Formula  Case  Functional  Remark  Quadrupole coupling C_Q of ²H [MHz]  Field-gradient asymmetry η
InGaZnO4 (amorphous)  H atom (neighbours Ga at 1.59 Å (which has 4 O), Zn at 1.83 Å (4 O); nearest O at 2.43 and 2.43 Å) at interstitial H (charge -1; as H on metal; nearest metals Ga at 1.6 Å, Zn at 1.8 Å, Ga at 2.9 Å, In at 3.0 Å and Ga at 3.2 Å)  HSE06 on r2SCAN geometries  such values missed their lab check, which had only other elements; a learned potential made the glass; usually not the lowest form at this charge  0.083  0.13